First-principles data

compound & space group & system & method & ionization energy [eV] \\
\hline
(100)-oriented Cd$_2$HgSSe$_2$ surface & Imm2 & 4.3 Å thick & r2SCAN meta-GGA & 5.83 \\
(11$\bar{2}$0)-oriented zinc germanium dinitride surface & P3m1 & 7.9 Å thick & GGA-PBEsol & 5.21 \\